orthorhombic ordered In<sub>0.75</sub>Ga<sub>0.25</sub> (Cmmm, No. 65)
functional: r²SCAN
density of states N(E) averaged over approximately E<sub>F</sub> ± 0.2 eV: 0.382 states/eV per atom

GeCS4 (I-4)
functional: PBEsol
lowest zone-centre optic mode frequency (negative when imaginary): 112.3 cm-1
ε<sub>∞</sub> (isotropic average): 7.255
long-wavelength index of refraction (isotropic average): 2.693
extraordinary minus ordinary refractive index: 0.045

CrNbSe4, sheet, -1.2% biaxial strain in its plane
functional: MACE-MPA-0 (machine-learned potential)
energy difference ΔE with respect to the unstrained lattice: 1.509 meV/atom
average in-plane stress (tensile positive): -0.603 N/m

trigonal ordered HgS<sub>0.5</sub>Se<sub>0.5</sub> (P3m1, No. 156)
functional: PBEsol
ΔE vs. Pmc21 order: 4.101 meV/atom

tetragonal O<sub>6</sub>PbSr<sub>2</sub>Ti (P4/mmm, No. 123)
functional: PBE
bulk elastic modulus: 133 GPa

monoclinic K<sub>2</sub>Ni<sub>3</sub>O<sub>6</sub>Pd (C2/m, No. 12)
functional: PBE+U
volume: 16.3 Å³ per atom

YScInN3 (Imm2)
functional: SevenNet-l3i5+D3(BJ) (machine-learned potential)
volume: 12.9 Å³ per atom

trigonal ordered In<sub>0.75</sub>Ga<sub>0.25</sub>Se<sub>0.5</sub>S<sub>0.5</sub> (P3m1, No. 156), -1% biaxial strain in the (0001) plane
functional: HSE06@PBE
calculated E<sub>g</sub> (direct): 1.453 eV